DFT results

| Crystal | System | Method | Remark | Result |
|---|---|---|---|---|
| an isolated pair of neutral Li and Pd atoms | lowest electronic state found, head-on collision, by centre-of-mass energy | scalar-relativistic r²SCAN | not checked against measurements | apsis of the collision at 1 eV 1.494 Å; apsis of the collision at 3 eV 1.366 Å; apsis of the collision at 10 eV 1.158 Å; apsis of the collision at 30 eV 0.945 Å; apsis of the collision at 100 eV 0.704 Å; apsis of the collision at 300 eV 0.500 Å |
| an isolated pair of neutral Nb atoms | lowest electronic state found, head-on collision, by centre-of-mass energy | scalar-relativistic LDA | not checked against measurements | apsis of the collision at 1 eV 1.577 Å; apsis of the collision at 3 eV 1.543 Å; apsis of the collision at 10 eV 1.456 Å; apsis of the collision at 30 eV 1.317 Å; apsis of the collision at 100 eV 1.109 Å; apsis of the collision at 300 eV 0.899 Å |
| an isolated pair of neutral Li and Na atoms | lowest electronic state found, head-on collision, by centre-of-mass energy | scalar-relativistic LDA | not checked against measurements | apsis of the collision at 1000 eV 0.181 Å; apsis of the collision at 3000 eV 0.0927 Å |
| an isolated pair of neutral In and Te atoms | lowest electronic state found, head-on collision, by centre-of-mass energy | scalar-relativistic PBE0 | not checked against measurements | apsis of the collision at 1 eV 2.025 Å; apsis of the collision at 3 eV 1.935 Å; apsis of the collision at 10 eV 1.755 Å; apsis of the collision at 30 eV 1.522 Å; apsis of the collision at 100 eV 1.241 Å; apsis of the collision at 300 eV 0.995 Å |